HfZr2Al in P4/mmm
functional: rVV10
remark: doubtful
average v_F: 2.744 10⁵ m/s

Sr2BiSbO6 in R-3
functional: SevenNet-0 (machine-learned potential)
remark: without LO-TO splitting
maximum zone-center phonon frequency (no LO-TO splitting): 641 cm^-1